DFT results

compound & space group & theory & interband contribution to ε$_2$ at 0.5 eV & interband contribution to ε$_2$ at 0.75 eV & interband contribution to ε$_2$ at 1 eV & interband contribution to ε$_2$ at 1.25 eV & interband contribution to ε$_2$ at 1.5 eV & interband contribution to ε$_2$ at 2 eV \\
\hline
hexagonal LaNiRh & P$\bar{6}$m2 & r²SCAN & 22 & 29 & 40 & 39 & 40 & 28 \\